V2Mo3Si3 (space group Fmm2, orthorhombic)
functional: r²SCAN+rVV10
highest plasma frequency of any direction: 2.62 eV